Calculated properties

Calculations on cubic Ag8 Ca3 [Im-3m, #229] with DFT (r2SCAN) yield a density of 6.698 g/cm³, a mean distance to the nearest neighbour of 2.877 Å, a lattice constant a of 9.916 Å and a mean distance from the Ag site to its first shell of neighbours of 3.003 Å.
Calculations on WMoN2 [Pmm2] (-2% uniaxial strain along [100]) with revTPSS (remark: doubtful: the average over energy may be far from the value at the Fermi level itself, and can even change the other way) yield a density of states within about 0.2 eV of the Fermi level of 0.519 states/eV per atom.
With DFT-PBEsol, we obtain for hexagonal C2 In2 Na1 Tl1 [P-6m2, #187] a lowest optical phonon at the zone centre (negative if imaginary) of 30.02 cm⁻¹.
Calculations on tetragonal Cd1 O2 Sn1 [I4mm, #107] with PBE+D3(BJ) yield a formation energy of -1.2 eV per atom.
With PET-OMat-S (machine-learned potential), we obtain for wurtzite beryllium sulfide (at a pressure of 10 GPa) a volume of 13 Å³ per atom.
With DFT-PBEsol, we obtain for cubic tin disulfide (SnS2) [Fd-3m, #227] (uniaxial strain ε = -0.8% along [111]) a mean electron effective mass of 0.39 electron masses.
Calculations on rhombohedral Cs2 Cu3 F12 Zr1 [R-3m, #166] with DFT-PBE yield a formation energy of -2.5 eV per atom.
With SevenNet-l3i5 (machine-learned potential), we obtain for trigonal ordered ZnS0.5Se0.5 [P3m1, #156] (+3% biaxial strain parallel to (0001)) a volume of 23 Å³ per atom.
With optB88-vdW, we obtain for B2 ScCd an elastic constant C44 of 57.15 GPa, a Poisson's ratio (Hill average) of 0.299, a longitudinal speed of sound in a polycrystal of 4.408 km/s, a transverse speed of sound in a polycrystal of 2.360 km/s and an elastic Debye temperature of 281.0 K.
Calculations on m-zirconia (biaxially strained by +2.25% in the (001) plane, cell otherwise fixed) with DFT (LDA) yield a hole mass (harmonic mean over directions) of 2.208 m_e, an energy relative to the unstrained cell of 18.86 meV/atom and a mean in-plane stress, positive in tension of 11.23 GPa.
With PBE+U, we obtain for orthorhombic Au5 C4 Eu2 [Fmmm, #69] a largest spin moment on one atom of 6.750 μB.
With revPBE, we obtain for tetragonal Ag1 Sn1 [P4/mmm, #123] a density of states within about 0.2 eV of the Fermi level of 0.367 states/eV per atom and a mean Fermi velocity of 11.80 10⁵ m/s.